Simulation summary

Q: What does transition-state theory on HSE06-D3(BJ)//r2SCAN+rVV10 give for MoO2Cl2 adsorbed on a full inhibitor layer of benzotriazole (bound by benzotriazole + NH2* → C6H4N3* + NH3; 3.4 per nm²) on a-Si3N4 slab terminated by NH2 (4.3 nm⁻²) and NH (4.3 nm⁻²) (1.16 nm² cell, gas at 10 Pa) (remark: not checked against measurements; one patch of a glass that a learned potential made; the slab has a lower form; with estimated vibrations)?
A: The log10 of the equilibrium fractional coverage by the intact molecule, ignoring reactions (400 °C) is -6.4.

Q: What does transition-state theory on r2SCAN+rVV10 give for (cyclopentadienyl)tris(dimethylamido)hafnium adsorbed on a full inhibitor layer of benzaldehyde (bound by benzaldehyde → C7H5O* + ½ H2; 2.5 per nm²) on bare Ru(0001) (1.57 nm² cell, gas at 10 Pa) (remark: not checked against measurements; with estimated vibrations)?
A: The log10 of the equilibrium fractional coverage by the intact molecule, ignoring reactions (250 °C) is -6.3.

Q: What does transition-state theory on r2SCAN+rVV10 give for bis(ethylcyclopentadienyl)ruthenium adsorbed on a full inhibitor layer of pyridine (bound by pyridine → C5H4N* + ½ H2; 4.5 per nm²) on clean TiN(100) surface (1.78 nm² cell, gas at 10 Pa) (remark: not checked against measurements; with estimated vibrations)?
A: The log10 of the equilibrium fractional coverage by the intact molecule, ignoring reactions (250 °C) is -8.4.

Task: estimate the transition-state theory on r2SCAN+rVV10 result for Mo(CO)6 adsorbed on a full inhibitor layer of ethanethiol (bound by EtSH → C2H5S* + ½ H2; 5.9 per nm²) on Mo(110) (clean surface) (1.54 nm² cell, gas at 10 Pa) (remark: not checked against measurements; with estimated vibrations).
Answer: log10 of the equilibrium fractional coverage by the intact molecule, ignoring reactions (250 °C) -8.9

Task: estimate the transition-state theory on HSE06-D3(BJ)//r2SCAN+rVV10 result for tetrakis(dimethylamido)hafnium adsorbed on a full inhibitor layer of 2,2,6,6-tetramethyl-3,5-heptanedione (enol) (bound by Hthd + OH* → C11H19O2* + H2O; 1.7 per nm²) on amorphous HfO2 with 6.7 OH per nm² (1.19 nm² cell, gas at 10 Pa) (remark: not checked against measurements; one patch of a glass that a learned potential made; with estimated vibrations).
Answer: log10 of the equilibrium fractional coverage by the intact molecule, ignoring reactions (250 °C) -9.4

Q: What does transition-state theory on rev-vdW-DF2//r2SCAN+rVV10 give for (benzene)(1,3-cyclohexadiene)ruthenium adsorbed on a full inhibitor layer of acetic acid (bound by AcOH + OH* → C2H3O2* + H2O; 0.7 per nm²) on methyl-terminated amorphous SiO2 with residual OH (2.8 Si-CH3 and 1.4 OH per nm²), a model of SiOCH (1.45 nm² cell, gas at 10 Pa) (remark: not checked against measurements; one patch of a glass that a learned potential made; the slab may have a lower form; with estimated vibrations)?
A: The log10 of the equilibrium fractional coverage by the intact molecule, ignoring reactions (250 °C) is -9.6.

Task: estimate the transition-state theory on optB88-vdW//r2SCAN+rVV10 result for H2 adsorbed on amorphous MoO3 with 4.1 OH per nm² (a model of molybdenum's native oxide), carrying the product of O-H* + MoO2Cl2 → O-MoO2Cl* + HCl (1.46 nm² cell, gas at 10 Pa) (remark: not checked against measurements; one patch of a glass that a learned potential made; the precursor's own reaction is doubtful).
Answer: log10 of the equilibrium fractional coverage by the intact molecule, ignoring reactions (250 °C) -6.6

Task: estimate the transition-state theory on rev-vdW-DF2//r2SCAN+rVV10 result for tetrakis(ethylmethylamido)hafnium adsorbed on a full inhibitor layer of butylphosphonic acid (bound by BuPO3H2 → PC4H10O3* + ½ H2; 5.4 per nm²) on Cu(111) (clean surface) (1.48 nm² cell, gas at 10 Pa) (remark: not checked against measurements; with estimated vibrations).
Answer: log10 of the equilibrium fractional coverage by the intact molecule, ignoring reactions (250 °C) -12.4

Q: What does transition-state theory on r2SCAN+rVV10 give for NH3 adsorbed on a full inhibitor layer of (dimethylamino)trimethylsilane (bound by SiMe3(NMe2) → SiC5H14N* + ½ H2; 2.0 per nm²) on W(110) (clean surface) (1.48 nm² cell, gas at 10 Pa) (remark: this method missed its lab check on layers' densities and losses; includes a rearrangement of the surface)?
A: The log10 of the equilibrium fractional coverage by the intact molecule, ignoring reactions (250 °C) is -8.8.

Task: estimate the transition-state theory on ωB97M-V//r2SCAN+rVV10 result for H2 adsorbed on amorphous Al2O3 with 7.2 OH per nm², carrying the product of MoF6 → MoF5* + F* (with one of the surface's O pulled off it and onto the Mo in the product's settled form, so that the unit has no bond to the surface) (1.11 nm² cell, gas at 10 Pa) (remark: not checked against measurements; one patch of a glass that a learned potential made; the precursor's own reaction is doubtful; the slab has a lower form).
Answer: log10 of the equilibrium fractional coverage by the intact molecule, ignoring reactions (250 °C) -8.1

Task: estimate the transition-state theory on optB88-vdW//r2SCAN+rVV10 result for tetrakis(dimethylamido)hafnium adsorbed on a full inhibitor layer of bis(dimethylamino)dimethylsilane (bound by SiMe2(NMe2)2 + 2 H* → SiC4H13N* + C2H7N; 2.0 per nm²), less one molecule per cell, on amorphous WO3 with 4.1 OH per nm² (a model of tungsten's native oxide) (1.46 nm² cell, gas at 10 Pa) (remark: not checked against measurements; one patch of a glass that a learned potential made; with estimated vibrations).
Answer: log10 of the equilibrium fractional coverage by the intact molecule, ignoring reactions (250 °C) -4.5

Q: What does transition-state theory on optB88-vdW//r2SCAN+rVV10 give for tetrakis(dimethylamido)hafnium adsorbed on a full inhibitor layer of trimethoxy(propyl)silane (bound by Si(nPr)(OMe)3 + H* → SiC5H13O2* + CH4O; 1.6 per nm²) on a-Ta2O5 (4.7 OH/nm²) (1.27 nm² cell, gas at 10 Pa) (remark: not checked against measurements; one patch of a glass that a learned potential made; the slab has a lower form; with estimated vibrations)?
A: The log10 of the equilibrium fractional coverage by the intact molecule, ignoring reactions (250 °C) is -4.6.

Q: What does transition-state theory on r2SCAN+rVV10 give for (1,3-cyclohexadiene)(p-cymene)ruthenium adsorbed on a-TiO2 (4.1 OH/nm²) (1.46 nm² cell, gas at 10 Pa) (remark: not checked against measurements; one patch of a glass that a learned potential made)?
A: The log10 of the equilibrium fractional coverage by the intact molecule, ignoring reactions (250 °C) is -3.3.

Q: What does transition-state theory on r2SCAN+rVV10 give for AsH3 adsorbed on clean germanium (100) surface with p(2×2) ordering of buckled dimers (1.28 nm² cell, gas at 10 Pa)?
A: The log10 of the equilibrium fractional coverage by the intact molecule, ignoring reactions (250 °C) is -4.1.

Q: What does transition-state theory on optB88-vdW//r2SCAN+rVV10 give for MoCl5 adsorbed on AlN(0001), with NH2 on three in four of the top Al atoms and NH3 on the rest (1.00 nm² cell, gas at 10 Pa) (remark: not checked against measurements; includes a surface proton's move; the polar slab has an unscreened field)?
A: The log10 of the equilibrium fractional coverage by the intact molecule, ignoring reactions (250 °C) is -4.4.

Task: estimate the transition-state theory on r2SCAN+rVV10 result for (dimethylamino)trimethylsilane adsorbed on Si(100)-(2×1) with Cl-Si-Si-Cl surface dimers (one Cl per dimer atom) (1.18 nm² cell, gas at 10 Pa) (remark: not checked against measurements).
Answer: log10 of the equilibrium fractional coverage by the intact molecule, ignoring reactions (250 °C) -9.1

Task: estimate the transition-state theory on rev-vdW-DF2//r2SCAN+rVV10 result for (tert-butyl)phosphine adsorbed on clean Si0.5Ge0.5(100)-p(2×2) with buckled dimers (1.22 nm² cell, gas at 10 Pa) (remark: not checked against measurements; one random arrangement of the alloy).
Answer: log10 of the equilibrium fractional coverage by the intact molecule, ignoring reactions (250 °C) -0.1

Task: estimate the transition-state theory on r2SCAN+rVV10 result for WF6 adsorbed on OH-covered Cu2O(100) (5.6 bridging OH per nm²), a model for native Cu oxide (1.43 nm² cell, gas at 10 Pa) (remark: not checked against measurements).
Answer: log10 of the equilibrium fractional coverage by the intact molecule, ignoring reactions (250 °C) -5.9

Task: estimate the transition-state theory on ωB97M-V//r2SCAN+rVV10 result for bis(cyclopentadienyl)ruthenium adsorbed on (0001)-oriented 4H-SiC whose topmost Si atoms each carry one chemisorbed H (0.98 nm² cell, gas at 10 Pa) (remark: not checked against measurements; on the hexagonally stacked one of this polytype's two terraces).
Answer: log10 of the equilibrium fractional coverage by the intact molecule, ignoring reactions (250 °C) -8.0

Q: What does transition-state theory on optB88-vdW//r2SCAN+rVV10 give for ethanol adsorbed on Pt(111) (clean surface) (1.07 nm² cell, gas at 10 Pa) (remark: not checked against measurements; its electronic state is in doubt)?
A: The log10 of the equilibrium fractional coverage by the intact molecule, ignoring reactions (250 °C) is -6.0.